Q: What does r2SCAN give for Ge substituting for Al in HfTiPd4Al2 in P-6m2 (1 in 8)?
A: The lattice parameter a is 4.237 Å, the length of lattice vector c is 8.388 Å, the mean distance between the dopant and its 6 nearest neighbours is 2.560 Å and the atomic volume change ΔΩ/Ω0 is -0.021 %.